PBE0-D3(BJ)//ωB97X-D3(BJ) gives dissociative electron attachment to gas-phase RuCl(CO)$_3$ yielding Cl⁻ and Ru(CO)$_3$ (remark: not checked against measurements) a thermochemical threshold E$_{th}$(0 K) of -0.01 eV. PBEsol on r2SCAN geometries predicts that Pt$_\text{i}$ in NiSi (Pnma) (remark: not checked against measurements; it pushes an atom of Ni off its site) has an E$_{sol}$(Pt) vs. bulk Pt of 0.55 eV.